Al7P5As2 (Cm, No. 8), neutral phosphorus antisite on the aluminum site (site 2 of 7), 42-atom simulation cell, with respect to the elemental phases
functional: SevenNet-0+D3(BJ) (machine-learned potential)
energy of formation: 1.4 eV

Pt12AgZn3 (P4/mmm), neutral Ag-on-Pt antisite (site 3 of 5), 32-atom cell, from the pure elements
functional: SevenNet-l3i5 (machine-learned potential)
energy of formation: 0.3 eV

NiPtFeMn (Imm2, No. 44), neutral nickel antisite on the manganese site, 32-atom simulation cell, with respect to the elemental phases
functional: OFR2
remark: doubtful: it includes the strain energy of another functional's geometry
energy of formation: 0.3 eV

SnAg2RaSe4 (I222, No. 23), neutral radium monovacancy, 32-atom simulation cell, with respect to the elemental phases
functional: PET-MAD-S 1.6 (machine-learned potential)
energy of formation: 6.0 eV

AuMg2 (Pnma, No. 62), neutral magnesium monovacancy (site 1 of 2), 24-atom host supercell, Mg-rich regime
functional: DFT (r2SCAN)
energy of formation: 1.2 eV

HfCuInSe3 (Cmcm, No. 63), neutral indium antisite on the copper site, 36-atom simulation cell, with respect to the elemental phases
functional: hybrid DFT (HSE06)
remark: doubtful: it includes the strain energy of another functional's geometry
energy of formation: 2.5 eV

ordered Pt2Ge0.5Si0.5 (P4/mmm, No. 123), neutral platinum antisite on the germanium site, 24-atom simulation cell, with respect to the elemental phases
functional: DFT (r2SCAN)
energy of formation: 2.2 eV

ordered Cd0.625Hg0.25Zn0.125S (P1, No. 1), neutral cadmium interstitial, 32-atom simulation cell, with respect to the elemental phases
functional: r2SCAN+rVV10
remark: doubtful: it includes the strain energy of another functional's geometry
energy of formation: 0.6 eV

ordered SrCu2As0.5Sb1.5 (P-4m2, No. 115), neutral copper monovacancy (site 2 of 3), 30-atom simulation cell, with respect to the elemental phases
functional: DFT (r2SCAN)
energy of formation: 0.3 eV

Ta3HfC4 (I4/mmm, No. 139), neutral hafnium monovacancy, 32-atom simulation cell, with respect to the elemental phases
functional: DFT (PBEsol)
energy of formation: 5.8 eV

K2MoO3S (C2/m), neutral Mo interstitial, 28-atom cell, from the pure elements
functional: WC
remark: doubtful: it includes the strain energy of another functional's geometry
energy of formation: 3.4 eV

PdBaP (P-6m2, No. 187), neutral palladium antisite on the phosphorus site, 24-atom simulation cell, with respect to the elemental phases
functional: r2SCAN+SOC
remark: doubtful: it includes the strain energy of another functional's geometry
energy of formation: 1.8 eV